Computed values

CaWSeO3 [P1] was studied in DFT-PBEsol (remark: doubtful: the cell and its end members may not have kept one structure), where its E_mix (ref. CaWO4 and CaWSe4, both I41/a) equals 101.2 meV per atom.